Within SevenNet-l3i5 (machine-learned potential), SrRhGa3 [I4mm] is found to have a lowest q = 0 optical phonon frequency ν_opt (minus sign if imaginary) of 57.22 cm⁻¹. Within DFT-PBEsol, trigonal LaAuZnSb₂ [P3m1] is found to have a lowest q = 0 optical phonon frequency ν_opt (minus sign if imaginary) of 55.87 cm⁻¹. B5Bi2As2Sb [R3m] (-1% biaxial strain in the (0001) plane) was studied in MACE-MPA-0 (machine-learned potential), where its lowest q = 0 optical phonon frequency ν_opt (minus sign if imaginary) equals 41.75 cm⁻¹. Within DFT-PBEsol, Au2ZnSiTe4 [I-4] is found to have a lowest q = 0 optical phonon frequency ν_opt (minus sign if imaginary) of 21.99 cm⁻¹. orthorhombic RbAg₂Cl₃ [Immm] was studied in GAM, where its lowest q = 0 optical phonon frequency ν_opt (minus sign if imaginary) equals -48.14 cm⁻¹, its ⟨ε∞⟩ equals 3.109 and its mean long-wavelength refractive index equals 1.763. Within DFT-HSE06, rhombohedral BaPdZnAl [R3m] is found to have a lowest q = 0 optical phonon frequency ν_opt (minus sign if imaginary) of 51.20 cm⁻¹. cubic La₃CoSb [Pm3̄m] was studied in optB88-vdW, where its lowest q = 0 optical phonon frequency ν_opt (minus sign if imaginary) equals 42.78 cm⁻¹. hexagonal GeSiC₂ [P6̄m2] was studied in r2SCAN+D3(BJ), where its lowest q = 0 optical phonon frequency ν_opt (minus sign if imaginary) equals 38.92 cm⁻¹. tetragonal LiCd₂GaS₄ [I4̄2m] was studied in DFT-HSE06, where its lowest q = 0 optical phonon frequency ν_opt (minus sign if imaginary) equals 69.07 cm⁻¹. Within DFT-PBEsol, monoclinic BeCdHgTe₃ [Cm] is found to have a lowest q = 0 optical phonon frequency ν_opt (minus sign if imaginary) of 29.42 cm⁻¹. Within DFT-PBEsol, cubic RhPdAs [F4̄3m] is found to have a lowest q = 0 optical phonon frequency ν_opt (minus sign if imaginary) of 185.2 cm⁻¹. Within DFT-HSE06, Ni3SnN [Pm-3m] (-3% biaxial strain in the (111) plane) is found to have a lowest q = 0 optical phonon frequency ν_opt (minus sign if imaginary) of 67.28 cm⁻¹. NaScGeBr3Cl3 [P1] was studied in PET-MAD-S 1.6 (machine-learned potential), where its lowest q = 0 optical phonon frequency ν_opt (minus sign if imaginary) equals 35.16 cm⁻¹. K2NaBi [P63/mmc] (-3% biaxial strain in the (0001) plane, other dimensions held) was studied in DFT-PBEsol, where its lowest q = 0 optical phonon frequency ν_opt (minus sign if imaginary) equals 32.87 cm⁻¹. tetragonal InAlP₂ [P4̄m2] was studied in BLYP, where its lowest q = 0 optical phonon frequency ν_opt (minus sign if imaginary) equals 62.50 cm⁻¹. Within DFT-PBEsol, monoclinic Ru₂O₅ [C2/m] is found to have a lowest q = 0 optical phonon frequency ν_opt (minus sign if imaginary) of 171.9 cm⁻¹.